Computed values

Calculations on tetragonal LaRuGe$_3$ in I4mm with DFT (r2SCAN) yield a 1D u$_{rms}$(La) at 298 K of 0.082 angstrom, a 1D u$_{rms}$(Ru) at 298 K of 0.067 angstrom and a 1D u$_{rms}$(Ge) at 298 K of 0.088 angstrom.